Compound & Space group & Functional & Shear modulus [GPa] & Young's modulus [GPa] \\
\hline
Na6CrO4(O2)2 & P31m & r2SCAN & 27 & 68 \\
WSrRaO5 & Pnma, #62 & r2SCAN & 45 & 117 \\
In2GaN3 & Cm & r2SCAN & 71 & 185 \\
strontium thioindate & Cccm, #66 & r2SCAN+rVV10 & 22 & 56 \\